Calculated properties

| Crystal | Symmetry | System | Functional | Remark | Result | measured |
|---|---|---|---|---|---|---|
| Ga4PAs2Sb | Amm2 | neutral Sb vacancy, 32-atom simulation cell | DFT (LDA) | doubtful: the moment doesn't fit the electron count, so bands are partly filled on this k-mesh | net spin magnetization integrated over the cell 0.564 μB; largest single-site spin moment (m_max) 0.054 μB | - |
| Sr2TiSnO6 (strontium titanium tin oxide) | Fm-3m | - | DFT (r2SCAN) | - | calculated E_gap 3.57 eV | - |
| ZrRu6P4 (zirconium ruthenium phosphide) | P-6m2 | neutral Ru vacancy (11-fold site), 33-atom simulation cell, with respect to the elemental phases | r2SCAN+D3(BJ) | - | E_form 1.70 eV | - |
| Ca2LaTaO6 (calcium lanthanum tantalum oxide) | R-3 | Zr-for-Ta substitution, 1 out of 7 | optB88-vdW | doubtful: it includes the strain energy of another functional's geometry | energy of substitution 1.54 eV | - |
| NbPt6Ni2 intermetallic | - | thin film exposing the (100) face, film thickness ~11 Å, plane indexed on the ordered lattice, Pd replacing the outermost Pt atoms | DFT-PBEsol | - | mean nearest-neighbour (NN) spacing 2.609 Å; vertical distance between the top and bottom atoms 9.994 Å; substituent–host nearest-neighbor distance in the film 2.559 Å | - |
| Sc5ZrP6 | C2/m | (010) surface, 11.1 Å film | DFT (r2SCAN) | - | electron work function 3.90 eV | - |
| BaRh4Sn6 intermetallic | I-42m | - | optB88-vdW | doubtful: it includes the strain energy of another functional's geometry | formation enthalpy -0.38 eV atom⁻¹ | - |
| MgZr2 | C2/m | (10-11) surface, 13.7 Å film | DFT (LDA) | - | average DOS within approximately ±0.2 eV of the Fermi level 0.949 states/eV per atom | - |
| CaSn2S5 (calcium tin sulfide) | Pmmn | neutral interstitial Sn, 32-atom simulation cell, with respect to the elemental phases | TM | doubtful: it includes the strain energy of another functional's geometry | E_form -0.20 eV | - |
| Ge2Si5C5 | P3m1 | - | GFN1-xTB (tight binding) | - | average DOS within approximately ±0.4 eV of the Fermi level 0.098 states/eV per atom | - |
| Cs4CaF5 | I4/m | neutral Ca interstitial, 30-atom cell | SCAN+rVV10 | - | average DOS within approximately ±0.4 eV of the Fermi level 0.197 states/eV per atom | - |
| scheelite-type ScVO4 | I41/a | Ti substituting for V, 1 in 8 | r2SCAN+rVV10 | - | energy of substitution 0.53 eV | - |
| In4GaTe3Se2 | R-3m | - | PET-OMat-S (machine-learned potential) | - | G_VRH 14.83 GPa; E_Hill 39.83 GPa; c11 66.01 GPa; c12 34.73 GPa; c13 29.94 GPa; c33 59.33 GPa | - |
| ilmenite-type LiNbO3 | R-3 | - | SevenNet-0 (machine-learned potential) | - | bulk modulus B 76 GPa | LiNbO3 (R3c): bulk modulus = 112 GPa |
| V4Cr5 intermetallic | I4/mmm | (110) slab, 6.1 Å slab | hybrid DFT (HSE06) | - | electron work function 4.95 eV | - |
| Si4C | C2/m | neutral C vacancy, 30-atom simulation cell | hybrid DFT (HSE06) | - | average DOS within approximately ±0.4 eV of the Fermi level 0.108 states/eV per atom | - |
| TiV2Se6 (titanium vanadium selenide) | C2/m | - | HISS | - | calculated E_gap 0.00 eV | - |
| Ni3Al2 | Fdd2 | Co substituting for Ni (site 1 of 2), 1 in 18 | BEEF-vdW | - | average DOS within approximately ±0.4 eV of the Fermi level 0.673 states/eV per atom | - |
| Hf2ZrC2N (11-20) surface | P3m1 | 4.9 Å slab | hybrid DFT (HSE06) | - | average DOS within approximately ±0.2 eV of the Fermi level 0.294 states/eV per atom | - |
| In2Se (indium selenide) | P6_3/mmc | Cd-for-In substitution, 1 out of 16 | DFT-PBEsol | - | average DOS within approximately ±0.4 eV of the Fermi level 0.316 states/eV per atom | - |
| Zn2SnSe3S | Cm | - | HSEsol | doubtful: it includes the strain energy of another functional's geometry | ΔE_mix vs. P-42m Zn2SnSe4 and P-42m Zn2SnS4 3.580 meV atom⁻¹ | - |
| Au3Ag4In2 intermetallic | C2/m | (001) slab, 8.2 Å slab | hybrid DFT (HSE06) | - | calculated E_gap 0.00 eV | - |
| Ir4As4Te3Se | R3 | - | DFT (r2SCAN) | - | formation enthalpy -0.53 eV atom⁻¹ | - |
| EuIrSn2 intermetallic | Cmcm | (001) slab, 11.2 Å slab | HISS | doubtful: it includes the strain energy of another functional's geometry | surface energy σ 1.06 J m-2 | - |